Q: What does MEAM (force field) give for the (101̄0) surface plane of MnFe₂ intermetallic [P3̄m1, #164] (10.2 Å thick)?
A: The surface energy is 2.09 J/m².

Task: estimate the PBEsol result for a neutral Ca vacancy in Na2CaOF2 [P4/mmm] (24-atom cell).
Answer: calculated widest gap near the Fermi level 2.663 eV and calculated gap between filled and empty levels 0.000 eV

Task: estimate the PBE result for Nb substituting for Ta in TaTi3Si4 [Pmmm] (1 in 4).
Answer: substitution energy -0.25 eV

Task: estimate the PBE result for PtPdGeSi [P21/m].
Answer: volume 16.0 Å³ per atom

Q: What does PBE give for iridium platinum palladium silicide (IrPt₂PdSi₄) [Pm, #6]?
A: The lattice constant a is 5.558 Å, the lattice constant b is 3.584 Å, the lattice constant c is 6.037 Å and the β of the conventional cell is 90.41 °.

Task: estimate the MACE-MPA-0 (machine-learned potential) result for Ge substituting for Sn in SnSiO4 [P-421m] (1 in 4).
Answer: substitution energy -0.07 eV

Q: What does MACE-MPA-0 (machine-learned potential) give for V₄Sn₃GeH₄ [P6̄m2, #187] (remark: doubtful: it relaxed to a cell whose proportions differ from the given one's by over 8%)?
A: The formation energy is -0.07 eV per atom.

Q: What does MACE-MPA-0 (machine-learned potential) give for lithium barium calcium hydride (Li₂BaCaH₆) [Fm3̄m, #225]?
A: The shear modulus (Hill average) is 49.10 GPa, the Young's modulus (Hill average) is 112.4 GPa, the highest zone-centre vibration of the computed cell is 1153 cm⁻¹, the Poisson's ratio (Hill average) is 0.144, the longitudinal speed of sound in a polycrystal is 6.432 km/s and the transverse speed of sound in a polycrystal is 4.146 km/s.